Calculated properties

Within r2SCAN, a lithium–titanium defect pair (Li_Al–Ti_Al) in w-aluminium nitride (charge -1, atom: N with 1 Ti at 1.83 Å, 2 Al at 1.86 Å and 1 Li at 2.12 Å, 1.8 Å from the defect) is found to have a N Bader charge q (ground state) of -1.97 e and a N Bader charge variation ΔQ with respect to the perfect lattice of 0.43 e. A chlorine–nitrogen defect pair (Cl_S–N_S) in 2H-molybdenum(IV) sulfide in P6_3/mmc, no. 194 (2H polytype, at the measured lattice, charge 0, atom: N with 3 Mo at 1.99 to 2.00 Å, part of the defect) was studied in r2SCAN, where its N Bader charge q (ground state) equals -1.15 e. An N atom (bonded to 2 C and Hf, and to Hf of the surface; one of 2 alike) of intact adsorbed HfCp(NMe2)3 on surface-fluorinated monoclinic HfO2(001) bearing 7.6 bridging fluorine atoms per square nanometer (coverage = 0.95/nm2) was studied in r2SCAN on r2SCAN+rVV10 geometries (remark: one of several forms of this termination; the surface is metastable, as it has a lower form), where its ground-state q_Bader(N) equals -1.29 e, its atoms-in-molecules (AIM) charge on N with the core vacancy present and its charge counted equals -1.20 e, its number of electrons gained by the adsorbate on core-hole formation from Bader analysis, which overestimates the charge transfer equals 0.23 and its spread of the N 1s initial-state shifts across like atoms (highest minus lowest) equals 0.16 eV. A gallium–nitrogen defect pair (Ga_Ge–N_Ge) in diamond-cubic germanium in Fd-3m, no. 227 (at the measured lattice, charge 0, atom: N with 3 Ge at 2.08 to 2.09 Å and 1 Ga at 2.18 Å, part of the defect) was studied in r2SCAN, where its N Bader charge q (ground state) equals -1.34 e. Within r2SCAN, nitrogen in an interstitial position (N_i) in cubic ruthenium monoaluminide in Pm-3m, no. 221 (isostructural with CsCl, 108 atomic sites per supercell) is found to have a Bader charge on N of -1.69 e, a nearest N–Al separation of 1.82 Å, a coordination number of N of 6, a defect relaxation volume of 7.2 Å³, a minimum principal value of the elastic dipole tensor P_ij of 7.2 eV and an intermediate eigenvalue of the elastic dipole tensor of 7.2 eV. Within r2SCAN on r2SCAN+rVV10 geometries, a surface N atom (bonded to 5 Ti, and to Mg of the adsorbate; 0.1 Å above the adsorbate-free surface's top heavy atom) beside intact adsorbed MgCp2 on bare TiN (100) substrate (coverage = 0.86/nm2) (remark: partly dissociated, with a bond stretched by over 18%) is found to have a ground-state q_Bader(N) of -1.98 e and an atoms-in-molecules (AIM) charge on N with the core vacancy present and its charge counted of -1.62 e. A beryllium–hydrogen defect pair (Be_B–H_i) in h-boron nitride in P6_3/mmc, no. 194 (at the measured lattice, charge 0, atom: N with 2 B at 1.40 to 1.41 Å and 1 Be at 1.54 Å, 1.5 Å from the defect) was studied in r2SCAN, where its N Bader charge q (ground state) equals -2.26 e and its N Bader charge variation ΔQ with respect to the perfect lattice equals -0.04 e. Within r2SCAN on r2SCAN+rVV10 geometries, a surface N atom (bonded to 2 H and Si, and to C of the adsorbate; donating an H bond to N; 0.6 Å below the adsorbate-free surface's top heavy atom) beside intact adsorbed acetone on amorphous Si2N2O terminated with 1.7 NH2, 3.4 OH and 3.4 NH per nm² (coverage = 0.85/nm2) (remark: one small patch, and a learned potential made the glass; the surface is metastable, as it has a lower form) is found to have a ground-state q_Bader(N) of -1.33 e and an atoms-in-molecules (AIM) charge on N with the core vacancy present and its charge counted of -1.36 e. Within r2SCAN on r2SCAN+rVV10 geometries, an N atom (in C2H6N; bonded to 2 C, and to 2 Mo of the surface) of reacted W(NtBu)2(NMe2)2 (split into C10H24N3W (on Mo) and C2H6N (on Mo)) on pristine molybdenum (110) substrate (coverage = 0.65/nm2) (remark: other products may be lower) is found to have a ground-state q_Bader(N) of -1.21 e, an atoms-in-molecules (AIM) charge on N with the core vacancy present and its charge counted of -1.20 e and a number of electrons gained by the adsorbate on core-hole formation from Bader analysis, which overestimates the charge transfer of 0.59. An N atom (bonded to 2 C and Zr, and to Zr of the surface; one of 2 alike) of intact adsorbed Zr(NEtMe)4 on bare (-111) surface of monoclinic ZrO2 (coverage = 0.75/nm2) was studied in r2SCAN on r2SCAN+rVV10 geometries, where its ground-state q_Bader(N) equals -1.30 e, its atoms-in-molecules (AIM) charge on N with the core vacancy present and its charge counted equals -1.22 e, its number of electrons gained by the adsorbate on core-hole formation from Bader analysis, which overestimates the charge transfer equals 0.21 and its spread of the N 1s initial-state shifts across like atoms (highest minus lowest) equals 0.27 eV. Within r2SCAN, a nitrogen–hydrogen defect pair (N_P–H_i) in zinc-blende indium(III) phosphide in F-43m, no. 216 (charge +1, atom: N with 1 H at 1.03 Å and 3 In at 2.25 Å, part of the defect) is found to have a N Bader charge q (ground state) of -1.21 e. Within r2SCAN on r2SCAN+rVV10 geometries, an N atom (in H3N2; bonded to H and N, and to Ga of the surface) of the adsorbed product of the step N2H4 → NHNH2* + H* (N2H4 dissociates at a bond to H) on bare GaN(10-10) (coverage 1.01 per nm²) (remark: the product may have lower forms) is found to have a ground-state q_Bader(N) of -0.89 e, an atoms-in-molecules (AIM) charge on N with the core vacancy present and its charge counted of -0.84 e and a number of electrons gained by the adsorbate on core-hole formation from Bader analysis, which overestimates the charge transfer of 0.35. Within r2SCAN on r2SCAN+rVV10 geometries, an N atom (bonded to 2 H and C, and to Si of the surface) of intact adsorbed BuNH2 on a-SiO2 (4.1 F/nm²) (coverage = 0.69/nm2) (remark: one small patch, and a learned potential made the glass; the surface is metastable, as it has a lower form) is found to have a ground-state q_Bader(N) of -1.35 e, an atoms-in-molecules (AIM) charge on N with the core vacancy present and its charge counted of -1.33 e and a number of electrons gained by the adsorbate on core-hole formation from Bader analysis, which overestimates the charge transfer of 0.16. Within r2SCAN, a nitrogen–selenium defect pair (N_As–Se_As) in ZB gallium(III) arsenide (charge +1, atom: N with 4 Ga at 2.03 to 2.09 Å, part of the defect) is found to have a N Bader charge q (ground state) of -1.34 e. An N atom (bonded to 2 C and Sn, and to Mg of the surface; one of 3 alike) of intact adsorbed Sn(NMe2)4 on bare MgO (100) substrate (coverage = 0.71/nm2) was studied in r2SCAN on r2SCAN+rVV10 geometries, where its ground-state q_Bader(N) equals -1.25 e, its atoms-in-molecules (AIM) charge on N with the core vacancy present and its charge counted equals -1.21 e, its number of electrons gained by the adsorbate on core-hole formation from Bader analysis, which overestimates the charge transfer equals 0.16 and its spread of the N 1s initial-state shifts across like atoms (highest minus lowest) equals 0.17 eV. An N atom (bonded to 2 H and C, and to Cu of the surface) of intact adsorbed tBuNH2 on pristine copper (111) substrate (coverage = 1.14/nm2) was studied in r2SCAN on r2SCAN+rVV10 geometries, where its ground-state q_Bader(N) equals -1.17 e, its atoms-in-molecules (AIM) charge on N with the core vacancy present and its charge counted equals -1.26 e and its number of electrons gained by the adsorbate on core-hole formation from Bader analysis, which overestimates the charge transfer equals 0.44.